Computed values

compound & space group & system & theory & remark & calculated band gap [eV] \\
\hline
MgZr₃Pt₂PdAl₂(110) surface & No. 38 & 6.9 Å thin film & DFT (PBEsol) & - & 0.00 \\
PbCdSn2S4 & Pm & sheet, 1 layer & HISS & - & 0.98 \\
Sc3C & Immm & - & DFT (PBEsol) & doubtful: it relaxed to a cell whose proportions differ from the given one's by over 8% & 0.00 \\
Fe10CoPd & C2/m & - & DFT (PBEsol) & - & 0.00 \\
HgZn₂S₃(110) surface & No. 4 & 11.4 Å thin film & HISS & - & 3.04 \\
K₂IrBr₆(001) surface & No. 12 & 5.9 Å thin film & DFT (PBEsol) & - & 0.00 \\
HfSb₂ & No. 140 & - & hybrid DFT (HSE06) & - & 0.00 \\
Ti2MoAl3 & - & (100) film, about 8 Å thick (on the ordered crystal's own axes), with Ge for the outermost Al & TM & - & 0.00 \\
ZrPd₄Zn₅ & No. 123 & - & HSE12s & - & 0.00 \\
IrPdGe2 & Pmn21 & (100) surface, 3.6 Å film & HISS+SOC & - & 0.00 \\
LaYIrGa & - & slab model of the (010) surface, around 10 Å in thickness, indices relative to the ordered structure's axes, outermost Ga exchanged for Sn & hybrid DFT (HSE06) & - & 0.00 \\
IrCo₄(101) surface & No. 139 & 7.6 Å thin film & hybrid DFT (HSE06) & - & 0.00 \\